Simulation summary

r2SCAN gives Li3SbS4 (P-43m) a static k value of 6.6.